Simulation summary

We ran r2SCAN with HSE06 band edges on an interstitial Zn atom in magnesium oxide (MgO) (space group Fm3̄m) (remark: a lower state may be missing; the host's gap may be too narrow) and found that its (2+/+) double donor level above the valence band is 4.99 eV, its (2+/+) double donor level below the conduction band is 1.55 eV, its (+/0) donor level above the valence band is 5.35 eV and its (+/0) donor level below the conduction band is 1.19 eV.
When the removal of one surface atom as GaCl3(g) on rearranged form of bare β-Ga2O3(010), after replacing 7.3 O per nm² by 2 Cl each (1.37 nm² cell) is calculated with HSE06//r2SCAN+rVV10 (remark: not checked against measurements; a rebuilt layer, which a real surface needn't reach; an upper bound), the removal energy at the easiest site found, with any ligands taken from the surface is 0.61 eV.
We ran rev-vdW-DF2 on Ag_3 on α-cristobalite SiO₂(101) with 4.9 F/nm² (lowest form found, unreacted with the surface) (remark: the same calculation in r2SCAN+rVV10 missed its lab check) and found that its binding energy per atom relative to isolated adatoms (positive = bound) is 0.85 eV, its ΔE for detaching one adatom to infinite separation on the surface is 0.81 eV, its formation energy per atom relative to the bulk metal is 1.76 eV and its E_b = (E_slab + n E_atom − E_cluster/slab)/n is 1.00 eV.
When a Si dangling bond (backed by two Si and one Ge) with added H near the interface of SiO2 on Si0.75Ge0.25(110) strained to Si (0.9 Å into the Si0.75Ge0.25 from interface 2) is calculated with r²SCAN (remark: one site in one model; a lower structure may be missing; the same calculation in HSE06 missed its lab check), the dissociation energy for release of a free H atom, defect charge q = 0 in both initial and final states is 3.34 eV, the hydrogen binding energy referenced to the free atom (Fermi energy at the Si₀.₇₅Ge₀.₂₅ valence-band maximum, positive if favourable) is 3.34 eV, the H binding energy E_b (free-atom reference, positive if bound, E_F at Si₀.₇₅Ge₀.₂₅ midgap) is 3.34 eV and the energy released on binding a free H atom with the Fermi level at the bottom of the Si₀.₇₅Ge₀.₂₅ conduction band is 3.34 eV.